First-principles data

[r2SCAN+rVV10 with HSE06 band edges] nickel (111)/monoclinic tungsten trioxide-type tungsten trioxide (010) interface: n-type Schottky barrier height = -0.0116 eV
[r2SCAN+rVV10 with HSE06 band edges] monolayer GaTe on Pt(100) (remark: this method failed a lab check: a barrier's change between two contacts, against spectra): n-type Schottky barrier height = 0.950 eV, p-type Schottky barrier height = 1.17 eV